{"formula": "Ag4Cu2Al7In", "sg": "Cm", "case": "middle pair", "xc": "r2SCAN meta-GGA", "closest separation of the In atom pair [Å]": 4.135}